Formula; System; Functional; Remark; E_seg of Be from mid-film, negative = favorable [eV per Be]
isolated slab with 6 metal-atom layers built from bulk P21/c HfO2 in the (001) orientation; 2×1 supercell, non-passivated, 1 Be_Hf and 1 V_O in each 53 Å² cell, dopants placed in the outermost cation layer; LDA on r2SCAN+rVV10 geometries; "the same calculation in r2SCAN+rVV10 missed its lab check; the doped film is only metastable with the dopants in the middle"; -2.670